PBEsol gives CrV2ZnN (P4/mmm, No. 123) (in the unit cell of CrFe2ZnN) a total magnetic moment per atom of 0.00 μ_B/atom.
r2SCAN gives MnFe3Ni8 (Fmmm, No. 69) (shear strain of +3% between the [001] and [010] directions) a total magnetic moment per atom of 1.53 μ_B/atom.
PBEsol predicts that Co4Pd3Ir (Immm, No. 71) has a total magnetic moment per atom of 1.07 μ_B/atom.
PBEsol predicts that NaLi2MoO4 (I-42m, No. 121) has a total magnetic moment per atom of 0.12 μ_B/atom.
r2SCAN predicts that Fe7Co2Al3 (Cm) has a total magnetic moment per atom of 1.63 μ_B/atom.
r2SCAN gives LaFeIrGa2 (I-4m2, No. 119) a total magnetic moment per atom of 0.49 μ_B/atom.
r2SCAN predicts that Co2PtNi3 (P3m1, No. 156) (-1.2% (0001) biaxial strain) has a total magnetic moment per atom of 1.03 μ_B/atom.
r2SCAN+rVV10 predicts that V3Re2Al (P4/mmm) has a total magnetic moment per atom of 0.30 μ_B/atom.
PBEsol gives CrBiSe2 (R-3m) a total magnetic moment per atom of 0.00 μ_B/atom.
HSE06 predicts that Pt10CuNi (P2/m) has a total magnetic moment per atom of 0.21 μ_B/atom.
MS-B86bl predicts that Cr3Fe3Ge2 (R32, No. 155) has a total magnetic moment per atom of 0.61 μ_B/atom.
PBEsol predicts that gadolinium niobate (I41/a, No. 88) (+2.4% (001) biaxial strain) has a total magnetic moment per atom of 1.17 μ_B/atom.
HSE06 predicts that V2FeNi3 (P4/mmm, No. 123) has a total magnetic moment per atom of 0.58 μ_B/atom.
EV93 predicts that Ir2Co5 (R-3m) (+1.5% biaxial strain in the (0001) plane) has a total magnetic moment per atom of 1.40 μ_B/atom.
LDA+U gives CaCoF5 (Immm, No. 71) a total magnetic moment per atom of 0.00 μ_B/atom.
r2SCAN gives Mn2CoSi3 (Cmmm, No. 65) (uniaxial [100] strain of +4.5%) a total magnetic moment per atom of 0.00 μ_B/atom.